DFT results

optB88-vdW gives V2CN (space group P3m1) an average DOS within approximately ±0.4 eV of the Fermi level of 0.702 states/eV per atom.

PET-MAD-S 1.6 (machine-learned potential) gives CaZrO3 (calcium zirconium oxide) (space group Pm-3m) (using the CaGeO3 cell parameters) a lowest optical phonon frequency at Γ (imaginary shown as negative) of -337.0 cm⁻¹.